Nowotny–Juza LiZnP by MACE-MPA-0 (machine-learned potential) → bulk elastic modulus 70 GPa